Computed values

Formula & System & Functional & Remark & Result \\
\hline
amorphous In-Ga-Zn oxide (In:Ga:Zn = 1:1:2) & Zn atom (bonded to 4 O; 3.04 Å from the defect) at interstitial H (charge -1; as a hydroxyl; nearest metals Zn at 2.5 Å, Zn at 2.6 Å, Ga at 2.7 Å, In at 2.9 Å and Zn at 3.0 Å) & LAK on r²SCAN geometries & such values missed their lab check; a learned potential made the glass; metals trap two of the electrons, and in HSE06 such forms are almost never as stable as charge +1; includes a lasting rearrangement of the glass & quadrupole coupling C_Q of ⁶⁷Zn -18.9 MHz \\
aqueous reaction HOOCCOOH + Al(OH)2(NHAl(OH)2(H2O))(H2O) → Al(OH)2(OC(O)(C(O)(OH)))(H2O) + Al(OH)2(NH2)(H2O) & 1 molar in pure water, molecules treated as undissociated, explicit solvent omitted & ωB97M-V/C-PCM//B3LYP-D4 & checked against only a few measurements & Gibbs energy of reaction at 25 °C -55.6 kJ/mol \\